Simulation summary

Compound & Symmetry & Case & Method & Remark & Result \\
\hline
β-silicon nitride & - & vacancy–C complex (V_N–C_Si), charge -2, spin 1/2, on the N site with 3 Si at a mean 1.74 Å, about C1 symmetry, nucleus: N with 1 C at 1.45 Å and 2 Si at 1.72 to 1.75 Å, 1.45 Å from the atom with the most spin & PBEsol on HSE06 geometries & - & isotropic ¹⁴N hyperfine coupling a 1.28 MHz; axial ¹⁴N hyperfine coupling b (A∥ = a + 2b) 1.49 MHz; quadrupole coupling eQVzz/h of ¹⁴N -3.18 MHz; net spin on the atom (in its Voronoi cell) 0.041 electrons \\
disilicon dinitride oxide (Si₂N₂O) & Cmc2₁ & O on the N site (O_N), charge 0, spin 1/2, about C1 symmetry, nucleus: N with 3 Si at 1.71 to 1.75 Å, 1.75 Å from the atom with the most spin, mean of 2 alike & DD-PBE0 on HSE06 geometries & this charge is never the stable one & isotropic ¹⁴N hyperfine coupling a 23.8 MHz; axial ¹⁴N hyperfine coupling b (A∥ = a + 2b) 2.99 MHz; quadrupole coupling eQVzz/h of ¹⁴N -2.17 MHz; net spin on the atom (in its Voronoi cell) 0.061 electrons \\
wurtzite aluminum nitride & - & N self-interstitial (Nᵢ), charge +2, spin 1/2, about C1 symmetry, nucleus: N with 4 Al at 1.82 to 1.91 Å, 3.64 Å from the atom with the most spin & r2SCAN on HSE06 geometries & in a test radical the isotropic part was over 25% off the all-electron value & isotropic ¹⁴N hyperfine coupling a 6.05 MHz; axial ¹⁴N hyperfine coupling b (A∥ = a + 2b) 1.70 MHz \\
wurtzite gallium nitride & P6₃mc & N–H complex (Nᵢ–Hᵢ), charge +1, spin 1/2, about C1 symmetry, nucleus: N with 1 H at 1.03 Å, 1 N at 1.34 Å and 2 Ga at 1.97 to 1.99 Å, part of the defect, 1.34 Å from the atom with the most spin & HSE06 & - & isotropic ¹⁴N hyperfine coupling a 3.13 MHz; axial ¹⁴N hyperfine coupling b (A∥ = a + 2b) 11.1 MHz; quadrupole coupling eQVzz/h of ¹⁴N 2.95 MHz; field-gradient asymmetry η 0.47; net spin on the atom (in its Voronoi cell) 0.167 electrons; net s spin on the atom (in its PAW sphere) 0.003 electrons \\